Simulation summary

r²SCAN+rVV10 gives Ni adatom on free-standing single-layer hexagonal BN with a four-atom vacancy (one N plus its three nearest neighbours) and 6 O-substituted rim atoms (adatom binding site, substrate supercell of 68 atoms) a HOMO energy relative to the vacuum level on the atom's side of -3.24 eV and a lowest unoccupied molecular orbital (LUMO) energy with respect to the vacuum on the atom's side of the sheet of -1.76 eV.